Calculated properties

Compound; System; Theory; Remark; Oxygen–nitrogen bond length [angstrom]; O–W bond length to the surface [angstrom]; z coordinate relative to the highest non-hydrogen atom of the slab without adsorbate [angstrom]
pristine W(110); O atom (bonded to N, and to W of the surface) of intact adsorbed N2O, adsorbed at an areal density of 0.88/nm²; r2SCAN+rVV10; at best metastable, as a reacted form is lower; 1.44; 2.01; 2.0